First-principles data

| Compound | Space group | System | expt. | Method | Remark | Result |
|---|---|---|---|---|---|---|
| NaCl-type CrTe | - | - | CrTe (P63/mmc): saturation moment per atom 1.2 μB | DFT-PBE | - | net magnetic moment μ 2.00 μB per atom |
| zinc-blende GaSb | F-43m | (110) surface, 13.2 Å film | ionisation energy 4.76 eV (single crystal, (110) face, photoelectric threshold) | DFT-PBE | - | ionisation energy 4.48 eV |
| rhombohedral BiFeO3 | R3c | La substituting for Fe, 1 in 6 | - | DFT-PBE | doubtful | energy of substitution -3.85 eV |
| Cs2RbTaO8 | I-42m, tetragonal | F_{O} (7-fold site), 1/16 substitution | - | r2SCAN+D3(BJ)-ATM | doubtful: it includes the strain energy of another functional's geometry | energy of substitution -2.07 eV |
| CdCl2 | R-3m | sheet, 3 layers | - | r2SCAN+D3(BJ) | - | CBM depth below vacuum 4.08 eV |
| Li2PtSb | F-43m | - | - | DFT-PBE | - | ΔEf -0.68 eV per atom |
| CuAl3 | P4/mmm | neutral Al-on-Cu antisite, 32-atom cell, Cu-rich | - | DFT (LDA) | doubtful: it includes the strain energy of another functional's geometry | E_form 0.54 eV |
| rhombohedral LiNbO3(11-20) | R3c, rhombohedral | 10.4 Å thick layer | bulk LiNbO3 (ferroelectric, R3c): optical gap 3.78 eV (direct, optical absorption) | DFT (LDA) | - | computed bandgap 3.00 eV |
| ordered MgS0.25Se0.75(11-20) | R3m, rhombohedral | 10.3 Å thick layer | - | DFT-HSE06 | - | computed min. direct gap 3.879 eV |
| alpha-cristobalite-like CO2(001) | - | 4.2 Å thick layer | - | DFT (LDA) | doubtful: it includes the strain energy of another functional's geometry | γ_surf -0.21 J m-2 |
| IrCuAl2 | P4/mmm, tetragonal | Zn_{Al}, doped with 12.5% zinc | - | DFT-PBE | - | density of states N(E) averaged over approximately EF ± 0.4 eV 0.266 states/eV per atom |
| BeGeAs2(11-20) | R3m, rhombohedral | 3.9 Å thick layer | - | DFT-PBEsol | doubtful: it includes the strain energy of another functional's geometry | γ_surf 0.74 J m-2 |
| KHS(100) | P21/m, monoclinic | 8.4 Å thick layer | - | PBE+D3 | - | computed bandgap 2.99 eV |
| zinc-blende Si0.5Ge0.5(110) | - | H-capped slab of thickness 9.9 Å | - | PBE0@PBE | - | computed min. direct gap 2.436 eV |
| GeSb2SeTe3 | R3m, rhombohedral | P_{Se}, biaxially strained by -1.5% in the ordered crystal's own (0001) plane, 1 out of 4 | - | DFT-r2SCAN | - | computed E_gap (HOMO-LUMO) 0.000 eV |
| HfSeTe | P-3m1 | sheet, 1 layer | - | PBE+D3(BJ) | - | average nearest-neighbor distance ⟨dNN⟩ 2.740 Å; out-of-plane distance between the outermost atoms 3.369 Å; unit-cell edge length a 3.817 Å |